Relaxed structures from a DFT study of the gas-phase ligand exchange SiH3OCH3 + BH3 → SiH4 + BH2OCH3

They can include metastable forms and fragments. Learned potentials proposed many of the starting structures.

The reactants' complex (1 B, 1 C, 9 H, 1 O and 1 Si atoms, singlet), relaxed in ωB97X-D3(BJ):
13
pbc="F F F"
C 0.504 1.013 1.046
H 1.352 0.657 1.646
H -0.404 1.03 1.667
H 0.717 2.012 0.64
O 0.337 0.088 -0.036
Si -0.615 0.404 -1.403
H -2.009 -0.021 -1.163
H 0.004 -0.26 -2.563
H -0.553 1.882 -1.549
B 0.195 -1.491 0.387
H -0.183 -1.984 -0.663
H -0.649 -1.502 1.261
H 1.305 -1.828 0.729
